Simulation summary

crystal; system; method; remark; result
α-cristobalite SiO2(101) with 4.9 single silanols per nm²; reaction O-H* + Hf(MeCp)2Me(OMe) → O-Hf(MeCp)2Me* + MeOH (first ligand exchange), 1.63 nm² cell; ωB97M-V//r²SCAN+rVV10; not checked against measurements; "energy of adsorption before reaction, with negative values for bound states -1.18 eV; reaction energy ΔE, separated reactants → separated products -0.81 eV; reaction energy at the most stable site found, from separated reactants to separated products -0.94 eV; reaction energy ΔE, separated reactants → adsorbed products (before desorption) -1.50 eV; energy needed to release the adsorbed product into the gas phase 0.69 eV"
Si(100)-(2×1), with one F on each dimer atom; "etch step (*Si)2SiF2 + HF(g) → (*Si)SiF3 + *SiH (HF breaking the Si-Si back bond; once the site has reacted with 1 F2), 1.18 nm² cell"; HSE06-D3(BJ)//r²SCAN+rVV10; not checked against measurements; "energy of adsorption before the reaction step (negative if bound) -0.26 eV; reaction energy with the separated reactants as the zero of energy -1.08 eV"
Si(001)-(2×1) with all other surface sites capped by Cl; "reaction C2H2(g) → C2H2* (addition to dangling bonds; one C atom bonds to each site) at the two atoms of one dimer (bare Ge and bare Ge), 2.36 nm² surface cell"; r²SCAN+rVV10; not checked against measurements; "energy of adsorption before reaction, with negative values for bound states -0.75 eV; reaction energy with the separated reactants as the zero of energy, to the product -2.30 eV"
clean copper (111) surface; reaction RuO4 → RuO3* + O* (dissociative adsorption), 0.88 nm² surface cell; rev-vdW-DF2//r²SCAN+rVV10; not checked against measurements; "energy of adsorption before reaction, with negative values for bound states -2.58 eV; energy of the product at the best site found, relative to the separated reactants -2.12 eV"
OH/NH-terminated β-Si3N4(0001) (6.0 OH/nm², 6.0 NH/nm²); etch step (*N)2(*NH)Si(OH) + H2O(g) → (*N)2Si(OH)2···*NH2 (H2O adding across the Si-N back bond (to *NH), with a neighbouring group of the surface as the proton's relay), 1.50 nm² surface cell; rev-vdW-DF2//r²SCAN+rVV10; "not checked against measurements; the surface is metastable, as it has a lower form"; "energy change on adsorption of the intact reactant (negative if bound) -0.58 eV; product energy minus the sum of the isolated reactant energies 0.91 eV"